| Crystal | Case | Theory | Remark | Result |
|---|---|---|---|---|
| reaction cyclo[CH(SiI2)CHCHCHCH]* → (Cp)* + SiI2* on Si-terminated ZrSi2(021) (axes c < a < b) | - | optB88-vdW//rev-vdW-DF2 | the same calculation in rev-vdW-DF2 missed its lab check; the barrier may be far too high, as the top wasn't joined to the reactant; no saddle, as the path falls straight to the products | forward barrier on the proposed reaction coordinate, measured from the adsorbed reactant 0.27 eV |
| O3* → O2* + O* on Ru(10-15) with 2.2 trimethylenemethane units per nm² preadsorbed | 1.35 nm² cell, tmm: trimethylenemethane | r²SCAN+rVV10//rev-vdW-DF2 | the same calculation in rev-vdW-DF2 missed its lab check on clean surfaces' barriers; an adsorbed state may be short-lived; it may split as it lands; the layer has a lower arrangement that the search missed; the layer rearranges into a higher form than its reference, and a lower one may exist; the search may have missed a lower arrangement of the layer; the barrier may be far too high, as the top wasn't joined to the reactant; no saddle, as the path falls straight to the products; further bonds break past the saddle | forward barrier on the proposed reaction coordinate, measured from the adsorbed reactant 0.59 eV |
| the reaction AlH(Cp)* → Al(Cp)* + H* on Al/Cu-terminated θ-CuAl2(101) | - | optB88-vdW//rev-vdW-DF2 | the same calculation in rev-vdW-DF2 missed its lab check; no saddle, as the path falls straight to the products | forward barrier on the proposed reaction coordinate, measured from the adsorbed reactant 0.20 eV |
| Ta(NH2)I5* → Ta(NH2)I4* + I* on the N-terminated ε-TaN(10-11) surface | - | rev-vdW-DF2 | this method missed its lab check; no saddle, as the path falls straight to the products | forward barrier on the proposed reaction coordinate, measured from the adsorbed reactant 0.03 eV |
| the reaction AlH2(CH3)* → AlH2* + CH3* on Al-terminated NiAl(100) | - | optB88-vdW//rev-vdW-DF2 | the same calculation in rev-vdW-DF2 missed its lab check; no saddle was found on the path | forward barrier on the proposed reaction coordinate, measured from the adsorbed reactant 0.64 eV; maximum energy along the proposed reaction path, relative to the gas-phase reactant -2.10 eV |
| reaction SiH4* → SiH3* + H* on Si-terminated MnP-type RhSi(011) (axes b < a < c) precovered with 4.4 PF3 per nm² | 1.58 nm² of surface per periodic cell | rev-vdW-DF2 | this method missed its lab check on clean surfaces' barriers; an adsorbed state may be short-lived; it may split as it lands; no saddle was found on the path | forward barrier on the proposed reaction coordinate, measured from the adsorbed reactant 0.01 eV |
| reaction Ti(N(CH3)2)2(Cp)* → Ti(N(CH3)2)(Cp)* + N(CH3)2* on Si/Ti-terminated C54-TiSi2(131) (axes a < b < c) | - | r²SCAN+rVV10//rev-vdW-DF2 | the same calculation in rev-vdW-DF2 missed its lab check; no saddle was found on the path | forward barrier on the proposed reaction coordinate, measured from the adsorbed reactant 0.18 eV |
| Al(C2H5)Cl2* → AlCl2* + C2H5* on aluminum-terminated D0₂₃-phase ZrAl3(110) | - | optB88-vdW//rev-vdW-DF2 | the same calculation in rev-vdW-DF2 missed its lab check; no saddle was found on the path | forward barrier on the proposed reaction coordinate, measured from the adsorbed reactant 0.38 eV; maximum energy along the proposed reaction path, relative to the gas-phase reactant -1.62 eV |
| RhCl(CO)2(ads) → Rh(CO)2(ads) + Cl(ads) on Rh(211) at a Si precoverage of 3.7 nm⁻² | 1.07 nm² of surface per periodic cell | rev-vdW-DF2 | this method missed its lab check on clean surfaces' barriers; a bond is so stretched that an adsorbate may be little more than its pieces; a ligand is bound by another atom than usual; an adsorbed state may be short-lived; it may split as it lands; no saddle, as the path falls straight to the products; the top lies below the separated reactants or products | forward barrier on the proposed reaction coordinate, measured from the adsorbed reactant -0.03 eV |
| reaction Co(CO)3(NO)* → Co(CO)3* + NO* on Co/Si-terminated CoSi(100) precovered with 2.6 N(CH3)2 per nm² | 1.17 nm² of surface per periodic cell | optB88-vdW//rev-vdW-DF2 | the same calculation in rev-vdW-DF2 missed its lab check on clean surfaces' barriers; a pose with a barely broken bond is lower; an adsorbed state may be short-lived; it may split as it lands; the layer rearranges into a higher form than its reference, and a lower one may exist; no saddle, as the path falls straight to the products; the top lies below the separated reactants or products | forward barrier on the proposed reaction coordinate, measured from the adsorbed reactant -0.02 eV |
| dissociation of adsorbed RuO4 into RuO3* and O* on the Ru/Si-terminated (110) surface of CsCl-type RuSi at an extra Si precoverage of 14.4 nm⁻² | 0.97 nm² of surface per periodic cell | r²SCAN+rVV10//rev-vdW-DF2 | the same calculation in rev-vdW-DF2 missed its lab check on clean surfaces' barriers; the surface itself rearranges; the layer rearranges into a higher form than its reference, and a lower one may exist; it may split as it lands; the barrier may be far too high, as the top wasn't joined to the reactant; no saddle, as the path falls straight to the products; further bonds break past the saddle | forward barrier on the proposed reaction coordinate, measured from the adsorbed reactant 0.52 eV |
| N2O(ads) → NO(ads) + N(ads) on Mo(110) at an O precoverage of 10.7 nm⁻² | 1.12 nm² of surface per periodic cell | RPBE//rev-vdW-DF2 | the layer rearranges into a higher form than its reference, and a lower one may exist; an adsorbed state may be short-lived; it may split as it lands; the layer has a lower arrangement that the search missed; the barrier may be far too high, as the path may not begin at the reactant's lowest pose; the barrier may be far too high, as the top wasn't joined to the reactant; no saddle, as the path falls straight to the products | forward barrier on the proposed reaction coordinate, measured from the adsorbed reactant 0.52 eV |
| decomposition of adsorbed Hf(HF)(NH)F2 to adsorbed Hf(NH)F2 and adsorbed HF on Hf/N-terminated HfN(100) | - | optB88-vdW//rev-vdW-DF2 | the same calculation in rev-vdW-DF2 missed its lab check; freeing the products takes more than this barrier; no saddle, as the path falls straight to the products; a reactant or product has no intact minimum; the top lies below the separated reactants or products | forward barrier on the proposed reaction coordinate, measured from the adsorbed reactant -0.08 eV |
| reaction Al(Me-amd)(C2H5)2* → Al(Me-amd)(C2H5)* + C2H5* on Al/Cu-terminated η2-CuAl(001) (axes b < c < a) | Me-amd: N,N'-dimethylacetamidinate | r²SCAN+rVV10//rev-vdW-DF2 | the same calculation in rev-vdW-DF2 missed its lab check; no saddle was found on the path | forward barrier on the proposed reaction coordinate, measured from the adsorbed reactant 0.17 eV; maximum energy along the proposed reaction path, relative to the gas-phase reactant -1.80 eV |
| SiHCl3(ads) → SiCl3(ads) + H(ads) on Si-terminated NiSi2(111), CH2CHCH2-precovered at 5.2 nm⁻² | 1.15 nm² of surface per periodic cell | optB88-vdW//rev-vdW-DF2 | the same calculation in rev-vdW-DF2 missed its lab check on clean surfaces' barriers; the surface itself rearranges; the layer has a lower arrangement that the search missed; the search may have missed a lower arrangement of the layer; no saddle was found on the path | forward barrier on the proposed reaction coordinate, measured from the adsorbed reactant 0.92 eV |
| *SiClF2 → *SiClF + *F on the Si/Ti-terminated Ti5Si3(0001) facet | - | optB88-vdW//rev-vdW-DF2 | the same calculation in rev-vdW-DF2 missed its lab check; the program warned about an electronic state; no saddle was found on the path | forward barrier on the proposed reaction coordinate, measured from the adsorbed reactant 0.48 eV |
| Al–I bond cleavage in Al(CH3CH(CH2)CH3)2I* to give Al(CH3CH(CH2)CH3)2* and I* on the Al-terminated (110) surface of Al3Ti | - | rev-vdW-DF2 | this method missed its lab check; no saddle, as the path falls straight to the products; further bonds break past the saddle; the top lies below the separated reactants or products | forward barrier on the proposed reaction coordinate, measured from the adsorbed reactant -0.01 eV |
| reaction Mo(N(CH3)2)4* → Mo(N(CH3)2)3* + N(CH3)2* on Si-terminated tetragonal MoSi2(112) | - | rev-vdW-DF2 | this method missed its lab check; the barrier may be far too high, as the path may not begin at the reactant's lowest pose; no saddle, as the path falls straight to the products; further bonds break past the saddle | forward barrier on the proposed reaction coordinate, measured from the adsorbed reactant 0.30 eV; maximum energy along the proposed reaction path, relative to the gas-phase reactant -2.85 eV |
| the reaction Si2H6* → 2 SiH3* on Ni/Si-terminated NiSi(111) precovered with 1.9 (EtCp) per nm² | 1.54 nm² cell | r²SCAN+rVV10//rev-vdW-DF2 | the same calculation in rev-vdW-DF2 missed its lab check on clean surfaces' barriers; the barrier may be far too high, as the top wasn't joined to the reactant; no saddle, as the path falls straight to the products | forward barrier on the proposed reaction coordinate, measured from the adsorbed reactant 0.24 eV; peak energy of the proposed pathway relative to the adsorbed products at infinite separation 1.82 eV |
| reaction AlCl3* → AlCl2* + Cl* on Al-terminated γ-TiAl(110) precovered with 3.7 CH3CH(CH3)O per nm² | 1.37 nm² of surface per periodic cell | optB88-vdW//rev-vdW-DF2 | the same calculation in rev-vdW-DF2 missed its lab check on clean surfaces' barriers; the layer rearranges into a higher form than its reference, and a lower one may exist; an adsorbed state may be short-lived; the search may have missed a lower arrangement of the layer; no saddle, as the path falls straight to the products | forward barrier on the proposed reaction coordinate, measured from the adsorbed reactant 0.06 eV |
| reaction AlH3(N(CH3)3)* → AlH3* + N(CH3)3* on Al/Co-terminated CoAl(110) precovered with 6.6 CO per nm² | 0.91 nm² of surface per periodic cell | RPBE//rev-vdW-DF2 | no saddle, and the path may rise further | forward barrier on the proposed reaction coordinate, measured from the adsorbed reactant 0.63 eV; maximum energy along the proposed reaction path, relative to the gas-phase reactant -0.78 eV |
| Cl elimination from adsorbed IrCl3 to adsorbed IrCl2 on Si-terminated IrSi(011) (lattice axes b < a < c) carrying 12.7 H/nm² | 1.57 nm² of surface per periodic cell | RPBE//rev-vdW-DF2 | it may split as it lands; the barrier may be too high, as the path starts above the reactants' lowest state; no saddle, and the path may rise further | forward barrier on the proposed reaction coordinate, measured from the adsorbed reactant 0.93 eV |